LDA gives NbTe (P6_3/mmc) an electronic density of states near the Fermi level (within about 0.4 eV) of 0.723 states/eV per atom.

HSE06+D3 predicts that C16H10ZnN4O2 (P-1) (pressurized to 6 GPa) has a calculated bandgap of 3.07 eV.

r²SCAN gives ordered MnS0.5Se0.5 (I4_1/amd) (remark: not the ground state) a crystallographic density Dx of 4.788 g/cm³, an average nearest-neighbor distance of 2.605 Å, a cell parameter a of 5.357 Å, a cell parameter along the c axis of 10.68 Å and a mean Mn-site bond distance (CN = 6) of 2.677 Å.

PBEsol gives CaSrZn2Sn2 (P-3m1) an electronic density of states near the Fermi level (within about 0.2 eV) of 0.205 states/eV per atom.

PET-MAD-S 1.6 (machine-learned potential) gives ScWMo4 (C2/m) (+1% axial strain in the [001] direction) a volume of 16.5 Å^3/atom.

optB88-vdW gives Ir8Li3HgGe4 (I4/mmm) (remark: doubtful: it includes the strain energy of another functional's geometry) an E_form of -0.04 eV/atom.

HSE06+D3(BJ) predicts that As2S2Se (R3m) (in the Sb2S2Se lattice) has a me* of 0.18 mₑ.

r²SCAN gives CrIr3 (Pm-3m) a magnetic moment of 0.33 Bohr magnetons per atom.

HSE06 gives hexagonal Gd2O3 (remark: doubtful: the k-points may have missed a band edge, or a crossing of bands) a calculated bandgap of 5.58 eV. When Gd2O3 (bixbyite, Ia-3) is measured, the band gap is 5.3 eV.

OFR2 gives MgZrF6 (P4/mmm) (+2.4% biaxial strain in the (001) plane) an E_strain of 14.24 meV/atom and a mean in-plane stress σ∥ (positive = tensile) of 5.372 GPa.

HSE06 predicts that Lu2ZnPtO6 (C2/m) has an E_form of -2.25 eV/atom.

r²SCAN gives Rh6CoPt (Cmmm) a magnetic moment of 0.45 Bohr magnetons per atom.

PBEsol predicts that LiGeP (P63mc) has an E_form of -0.32 eV/atom.

SevenNet-0 (machine-learned potential) gives MgRuPtIn (P4/mmm) (remark: doubtful: it relaxed to a cell whose proportions differ from the given one's by over 8%) a G_Hill of 32.71 GPa, a Hill Young's modulus EH of 90.80 GPa, a C11 of 178.3 GPa, a C12 of 88.42 GPa, a C13 of 132.0 GPa and a C33 of 167.7 GPa.

SevenNet-0 (machine-learned potential) gives CsAg2Br3 (Cmcm) a softest optical mode frequency at q = 0 (negative if unstable) of 17.54 cm^-1.

HSE06 predicts that Cd3Hg2ZnTe6 (Cm) ((001)-plane biaxial strain: -1.5%) has a calculated direct band gap of 0.981 eV.